Computed values

a 4-atom Re cluster on bare GaN(10-10) (lowest form found, unreacted with the surface) was studied in HSE06+D3(BJ)//r2SCAN+rVV10 (remark: the same calculation in r2SCAN+rVV10 missed its lab check), where its E_b = (E_slab + n E_atom − E_cluster/slab)/n equals 4.56 eV.
Within GGA-PBEsol, Nb_3/β-Si3N4(10-10) with surface NH2 and NH densities of 4.5 and 4.5 nm⁻², respectively (most stable cluster geometry obtained, surface reaction not included) (remark: the same calculation in r2SCAN+rVV10 missed its lab check; rests on an intact structure that is metastable against reacting with the surface; the program warned about an electronic state; the flat form isn't level) is found to have an E_b = (E_slab + n E_atom − E_cluster/slab)/n of 4.53 eV.
Within rev-vdW-DF2, Pt_3 cluster supported on a MoSe2 monolayer (most stable cluster geometry obtained, surface reaction not included) (remark: the same calculation in r2SCAN+rVV10 missed its lab check; the program warned about an electronic state) is found to have an E_b = (E_slab + n E_atom − E_cluster/slab)/n of 3.52 eV.
Within r2SCAN+rVV10 in VASP, niobium cluster containing 4 atoms, supported on aluminum(111) (most stable cluster geometry obtained, surface reaction not included) (remark: this method missed its lab check; rests on an intact structure that is metastable against reacting with the surface) is found to have an E_b = (E_slab + n E_atom − E_cluster/slab)/n of 5.09 eV.
Bi_4 on ML 1T-SnS2 (most stable cluster geometry obtained, surface reaction not included) was studied in HSE06+D3(BJ)//r2SCAN+rVV10 (remark: the same calculation in r2SCAN+rVV10 missed its lab check), where its E_b = (E_slab + n E_atom − E_cluster/slab)/n equals 2.32 eV and its E_2 + E_2 − E_N (adsorbed clusters, N the total number of atoms) equals 3.20 eV.
Within GGA-PBEsol, an adsorbed niobium cluster of 4 atoms on clean AlN(10-10) (most stable cluster geometry obtained, surface reaction not included) (remark: the same calculation in r2SCAN+rVV10 missed its lab check; the program warned about an electronic state; the flat form isn't level) is found to have an E_b = (E_slab + n E_atom − E_cluster/slab)/n of 5.89 eV.
Mn6 supported on trimethylsilylated α-cristobalite SiO2(101) with OSiMe3 and OH surface densities of 2.4 and 2.4 nm⁻², respectively (most stable cluster geometry obtained, surface reaction not included) was studied in HSE06+D3(BJ)//r2SCAN+rVV10 (remark: the same calculation in r2SCAN+rVV10 missed its lab check; may include a change of the surface itself; an atom lies within the surface; rests on an intact structure that is metastable against reacting with the surface; its magnetic state differs between methods), where its E_b = (E_slab + n E_atom − E_cluster/slab)/n equals 1.01 eV and its E_4 + E_2 − E_N (adsorbed clusters, N the total number of atoms) equals 1.76 eV.
a 4-atom Sn cluster on monolayer 1T-PtSe2 (lowest form found, unreacted with the surface) was studied in rev-vdW-DF2 (remark: the same calculation in r2SCAN+rVV10 missed its lab check; the program warned about an electronic state), where its E_b = (E_slab + n E_atom − E_cluster/slab)/n equals 2.65 eV.